According to DFT (r2SCAN), CaO6ScSrTa [No. 7] has a heat of formation of -3.49 eV per atom. According to r²SCAN+rVV10, AlBa2BiS4Se [No. 62] has a magnetization M of 0.00 μB/atom. According to DFT (r2SCAN), P16Ru15Sr8 [No. 115] has a ρ of 6.16 g/cc, a formation energy with respect to competing phases of 26 meV per atom, an E_coh of 5.20 eV per atom and a DOS(EF) of 0.42 per eV per atom. According to hybrid DFT (HSE06), SnMoO4 [P213] has a calculated VBM–CBM gap of 3.96 eV. According to DFT (r2SCAN), BaSc4Ir4 [P4/nmm] has an elastic shear modulus of 39 GPa and a Young's modulus of 93 GPa. At the r²SCAN+rVV10 level, the (110) surface of Ge3Se4Br4 [P-42m] shows a VBM depth below vacuum of 6.11 eV. According to DFT (r2SCAN), the (100) face of F3Rh [No. 221] (remark: perhaps lowered by a distortion) has a surface energy γ of 0.70 J/m². According to r²SCAN+rVV10, the (001) face of NH4C4H4(CH2O2N) [No. 2] has a surface energy γ of 0.07 J/m².